Calculated properties

With LDA, we obtain for tetragonal Al3Ru2(0 0 1) (space group I4/mmm, tetragonal) (14.2 Å thick film) (remark: doubtful: it includes the strain energy of another functional's geometry) a surface energy per unit area of 1.48 J/m^2.

Calculations on tetragonal Ba6SiGeO10 (space group I-42m, tetragonal) with SCAN (remark: doubtful) yield an electron band mass of 0.60 m0.

Calculations on neutral Li in an interstitial position (Li_i) in hexagonal SnKAs (space group P63mc, hexagonal) (relative to the pure elements, supercell of 24 atoms) with MACE-MPA-0 (machine-learned potential) yield a formation enthalpy of 0.20 eV.

With GGA-PBE, we obtain for trigonal Sn2CuCo(11-20) (space group P-3m1, trigonal) (8.0 Å thick film) (remark: doubtful: it includes the strain energy of another functional's geometry) a surface energy per unit area of 1.09 J/m^2.